Compound, Space group, Case, Functional, Remark, Result
cobalt nickel antimonide CoNi2Sb, "P4/mmm, no. 123", "C_i^0 center, 32 atoms per supercell", HISS, -, N(E) within ~0.4 eV of E_F 0.360 states/eV per atom
B2 IrAl, Pm-3m, "Ni substituting for Ir, 1 in 16", LDA, doubtful, N(E) within ~0.4 eV of E_F 0.299 states/eV per atom
Mn-Fe-Ni compound Mn2Fe5Ni3, "P2/m, no. 10", "Ni_Mn^0 center, 40 atoms per supercell", r2SCAN+rVV10, -, N(E) within ~0.4 eV of E_F 0.651 states/eV per atom; spin polarization P close to the Fermi level -54.36 %; net spin magnetization integrated over the cell 91.44 μ_B; maximum spin magnetic moment on a single atom 3.547 μ_B
VSiGe, "P3_212, no. 153", -, HSE06, -, N(E) within ~0.4 eV of E_F 0.328 states/eV per atom